baddeleyite-type hafnium oxide, complex of substitutional La on the Hf site and substitutional Sc on the Hf site (La_Hf–Sc_Hf), charge -1, spin 1/2, about C1 symmetry, nucleus: O with 3 Hf at 2.04 to 2.13 Å, 4.88 Å from the atom with the most spin by r²SCAN on HSE06 geometries (remark: this charge is never the stable one; in a test radical the isotropic part was over 25% off the all-electron value) -> isotropic part of the ¹⁷O hyperfine tensor -4.41 MHz, uniaxial hyperfine constant b of the oxygen-17 nucleus (A∥ = a + 2b) -3.58 MHz
low quartz (silica), complex of substitutional Zr on the Si site and an interstitial K atom (Zr_Si–K_i), charge 0, spin 1/2, about C1 symmetry, nucleus: O with 1 Si at 1.58 Å and 1 Zr at 2.00 Å, 2.0 Å from the atom with the most spin by HSE (remark: this charge is never the stable one) -> spin-up minus spin-down p occupation in the atom's PAW sphere 0.002 electrons
Pt(111) (clean surface), In atom (in CH3In; bonded to C, and to 3 Pt of the surface) of reacted InMe3 (split into CH3In (on Pt) and 2 × CH3 (on Pt)), surface concentration Γ = 0.94 nm⁻² by r²SCAN ΔSCF on r²SCAN+rVV10 geometries (remark: not checked against measurements; other products may be lower) -> work-function-corrected In 3d5/2 core-level shift relative to In bonded to 3 C in gaseous InMe3 (adsorbate-free surface Φ added) -0.84 eV, initial-state part of the In 3d5/2 shift (relative to In bonded to 3 C in gaseous InMe3, after adding the adsorbate-free surface's work function) 2.10 eV, final-state (screening) part of the In 3d5/2 shift (relative to In bonded to 3 C in gaseous InMe3, after adding the adsorbate-free surface's work function) -2.94 eV
isolated slab with 6 metal-atom layers built from bulk ferroelectric Pca21 Hf0.5Zr0.5O2 in the (100) orientation, P ∥ c, alternating Hf/Zr planes, 1×2 supercell, unpassivated, 2 Lu_Hf + 1 V_O per 51 Å² cell, dopants in the topmost cation layer of the face with the lower pre-doping vacuum level by r²SCAN+rVV10 (remark: not checked against measurements; the doped film is only metastable; the k-mesh can miss a band edge; 4f levels left out) -> IE on the side of the slab with the higher vacuum level before doping 7.58 eV, IE at the face with the lower vacuum level in the undoped film 6.72 eV, χ at the face whose vacuum level was higher before doping 3.94 eV, EA on the side with the lower vacuum level before dopant incorporation 3.07 eV, calculated energy band gap (counting any surface states) 3.6 eV
adsorbed silicon atom on the Ca/Si-terminated (11-20) facet of CaSi2 in the R-3m structure, top atoms rearranged into the most stable geometry found in the bulk-terminated surface cell by RPBE (remark: the same calculation in r2SCAN missed its lab check on pure metals' adatoms; a lower path may exist; may depend on the cell's size; uses lower magnetic states in which it wasn't relaxed; this form of the face wouldn't be stable in equilibrium) -> Em∥, migration barrier in the [1-10] direction 0.68 eV, migration energy perpendicular to [1-10] 0.96 eV, migration barrier across [1-10] relative to the lowest metastable state on the path 0.88 eV
beta-gallium oxide, complex of substitutional Be on the Ga site and substitutional Cl on the O site (Be_Ga–Cl_O), charge +1, spin 1/2, on the Ga site with 4 O at a mean 1.84 Å and the O site with 3 Ga at a mean 1.91 Å, about C1 symmetry, nucleus: Be with 3 O at 1.57 to 1.68 Å and 1 Cl at 2.15 Å, part of the defect, 1.68 Å from the atom with the most spin by HSE -> smallest-magnitude principal ⁹Be hyperfine value 0.71 MHz, ⁹Be hyperfine tensor principal value intermediate in absolute size 3.83 MHz, ⁹Be hyperfine tensor principal value of greatest absolute size 4.36 MHz
the reaction chd* → cyclo[CH2CHCHCHCHCH]* + H* on Ru(0001) precovered with 1.9 chd per nm², 1.59 nm² cell, chd: 1,3-cyclohexadiene by rev-vdW-DF2 (remark: this method missed its lab check on clean surfaces' barriers) -> activation barrier relative to the adsorbed reactant 0.08 eV
4H-silicon carbide, complex of substitutional Ga on the Si site and substitutional vanadium on the Si site, 4H polytype, charge -1, spin 1/2, on the hexagonal site of Si and the quasi-cubic site of Si, about Cs symmetry, nucleus: Si with 4 C at 1.85 to 1.90 Å, 3.11 Å from the atom with the most spin, mean of 2 alike by HSE -> Voronoi spin population of the atom 0.008 electrons, PAW-sphere s spin population of the atom 0.003 electrons, spin-up minus spin-down p occupation in the atom's PAW sphere 0.004 electrons
Si(111), with one H on each top Si atom, after 7.8 exchanges per nm² of H for Br, one impact of a neutral 25 eV Ar atom, incident along the normal, aimed at a point 0.1 Å from the highest Si atom, on a line that passes 0.10 Å from Br 2.2 Å above the top and 0.10 Å from Si at the top, slab at 0 K, at the moment of the greatest force on the projectile by PBEsol on r²SCAN geometries (remark: not checked against measurements; one trajectory, not a mean) -> potential energy referenced to the undisturbed surface and a distant projectile 16.96 eV
the reaction SiH2I* → SiHI* + H* on Si-terminated ZrSi2(021) (axes c < a < b) by harmonic transition-state theory on rev-vdW-DF2 (remark: this method missed its lab check on barriers; a pose with a barely broken bond is lower) -> log₁₀ of the forward rate constant kf (s⁻¹) at 200 °C 8.4, log₁₀ of the forward rate constant kf (s⁻¹) at 300 °C 9.2, log₁₀ of the forward rate constant kf (s⁻¹) at 400 °C 9.7
cobalt monosilicide (P213, #198), interstitial I atom (I_i), I replaces Si, displaced Si sits on a Co site, displaced Co goes off-lattice (lowest-energy site), 6 Co/7 Si neighbours, vs. gas-phase I2 by PBEsol on rescaled r²SCAN geometries (remark: not checked against measurements; the small cell strains the interstitial, raising its energy) -> dissolution energy neglecting zero-point vibrations 11.12 eV, solution energy E_sol with r²SCAN ZPE 11.14 eV
polar orthorhombic (Pca21) Hf0.5Zr0.5O2 with Sn on 6.25% of the cation sites, clamped to the polar phase's (001) plane at 0% biaxial strain, in its own lowest orientation, one quasi-random Hf15Zr15Sn2O64 cell by r²SCAN+rVV10 (remark: not checked against measurements) -> energy relative to the polar o-phase (Pca2_1) film 0.0 meV per formula unit